Computed values

PBEsol+SOC run on Mg2TiAl (F222) (remark: doubtful: it includes the strain energy of another functional's geometry) finished: energy of mixing from Ti3Al and Mg3Al in the I4/mmm structure = 165.1 meV/atom